DFT-PBE gives the (001) surface of LiIrSn4 [I4/mcm] (another cut) a surface formation energy of 0.5 J m⁻².